DFT results

With r²SCAN, we obtain for Rb$_2$O (space group No. 189) a net moment of 0.00 μB/atom.
Calculations on KLiHfF$_6$ (space group No. 129) with r²SCAN yield a net moment of 0.00 μB/atom.
With PBE, we obtain for Cs$_2$BaEuI$_6$ (space group No. 159) a net moment of 0.70 μB/atom.
With r2SCAN+rVV10, we obtain for Rb$_3$CuS$_2$ (space group No. 167) a net moment of 0.00 μB/atom.
With r²SCAN, we obtain for TaV2B4 (space group Immm) a net moment of 0.00 μB/atom.
Calculations on C15 LaIr$_2$ with r²SCAN yield a net moment of 0.00 μB/atom.
With r2SCAN+rVV10, we obtain for BaSe·2H$_2$O (space group No. 99) a net moment of 0.00 μB/atom.
Calculations on CeVO$_4$ (space group No. 152) with r²SCAN yield a net moment of 0.17 μB/atom.